Calculated properties

amorphous Si3N4 with surface concentrations [F] = 4.3 nm⁻² and [NH] = 4.3 nm⁻², etch step (*N)2(*NH)SiF + COF2(g) → (*N)2SiF2 + *NH(COF) (COF2 breaking the Si-N back bond (to *NH)), Si site, starting coordination 1 F (1.59 Å) + 3 N (1.69, 1.80, 1.84 Å), rupture of the 1.69 Å bond, lateral cell area 1.16 nm² by r2SCAN+rVV10 (remark: one patch of a glass that a learned potential made; one site of one small amorphous model; the surface is metastable, as it has a lower form) → computed band gap of the thin slab before the reaction step, including surface states 4.04 eV
Ru on the Sc site at the Σ11 (113)[1-10] symmetric tilt grain boundary in L1_2 Al3Sc, energetically preferred site, 1.11 nm² of boundary area per solute atom by r²SCAN → nearest Al neighbor distance of the Ru solute 2.50 Å, nearest Sc neighbor distance of the Ru solute 3.05 Å, Bader charge of solute Ru -3.12 e, Voronoi volume VV of solute Ru 15.9 Å^3
amorphous InGaO_x (In/Ga = 1/1), O atom (bonded to 1 In and 2 Ga; to 1 In and 3 Ga without the defect; 1.57 Å from the defect) at an O vacancy (charge +2; the missing O was bonded to 3 Ga; nearest metals Ga at 2.2 Å, Ga at 2.2 Å, Ga at 2.8 Å, Ga at 2.9 Å and Ga at 3.5 Å) by LAK on r2SCAN geometries (remark: such values missed their lab check; a learned potential made the glass) → electric quadrupole coupling constant C_Q of the O-17 nucleus 5.22 MHz
dissociation of adsorbed CHNH into adsorbed CNH and H on the Si/Ti-terminated Ti5Si3(0001) surface by harmonic transition-state theory on r2SCAN+rVV10//rev-vdW-DF2 (remark: the same calculation in rev-vdW-DF2 missed its lab check on barriers; run without spin, with rev-vdW-DF2's change with spin added; the program warned about an electronic state; an adsorbed atom has sunk below the surface; the barrier may be too low, as DFT didn't follow the whole path) → base-10 logarithm of the per-site reverse rate constant in s⁻¹ at 300 °C and unit coverages -5.1
amorphous InGaZnO4 cooled from the melt at 270 K/ps, Zn atom (with a share of the trapped electrons; neighbours O at 2.01, 2.02 and 2.26 Å; nearest metal Zn at 2.84 Å; 1.58 Å from the defect) at an O vacancy with one H 2.3 Å away (charge -1; as H on metal; the missing O was bonded to 2 In and 2 Zn; the metals nearest to the vacant site are Zn at 1.6 Å, In at 1.8 Å, Zn at 1.9 Å, In at 2.3 Å and Ga at 3.4 Å) by LAK ΔSCF on r2SCAN geometries (remark: not checked against measurements; a learned potential made the glass; it may ionize in a larger cell; metals trap two of the electrons, and in HSE06 such forms are almost never as stable as charge +1; without the cell's charged background, about 0.2 eV higher per unit of positive charge) → Zn 2p XPS binding energy shift vs. the mean over Zn atoms in the defect-free film 0.00 eV
the reaction Mo(NH2)I2* + H* → Mo(NH2)I* + HI* on Mo/N-terminated β-Mo2N(001) by harmonic transition-state theory on optB88-vdW//rev-vdW-DF2 (remark: the same calculation in rev-vdW-DF2 missed its lab check on barriers; the program warned about an electronic state; no saddle, and the path may rise further) → log10 of the forward rate constant in s⁻¹ at 200 °C, per site at unit coverages -6.7, log10 of the forward rate constant in s⁻¹ at 300 °C, per site at unit coverages -3.1, log10 of the forward rate constant in s⁻¹ at 400 °C, per site at unit coverages -0.6, base-10 logarithm of the per-site reverse rate constant in s⁻¹ at 300 °C and unit coverages 12.1
first transition state in the aqueous cleavage of the Si-Si bond of Si(OH)3-Si(GeH3)3 (a cluster model of SiGe) by OH⁻, 3 further explicit waters, etchant at 1 mol/L, associative path; at this point: Si-O forms and H transfer by B3LYP-D4/C-PCM → silicon–silicon separation along the bond to the leaving group 2.340 Å, magnitude of the imaginary frequency ν‡ 184 1/cm, silicon–oxygen separation along the forming bond 2.360 Å, forming bond–leaving group bond angle 82 deg
elementary step Rh(CH2CHCH2)3* → Rh(CH2CHCH2)2(CH2CHCH)* + H* on H-covered Rh(111) with 5.1 preadsorbed H atoms per nm², in-plane cell area 1.57 nm² by harmonic transition-state theory on optB88-vdW//rev-vdW-DF2 (remark: the same calculation in rev-vdW-DF2 missed its lab check on clean surfaces' barriers; the barrier may be far too high, as the path may not begin at the reactant's lowest pose; the barrier may be too low, as DFT didn't follow the whole path; may be too fast, as any rise to the separated fragments isn't counted) → base-10 logarithm of the forward reaction rate constant in s⁻¹ at 200 °C 3.0, base-10 logarithm of the forward reaction rate constant in s⁻¹ at 300 °C 4.9, base-10 logarithm of the forward reaction rate constant in s⁻¹ at 400 °C 6.2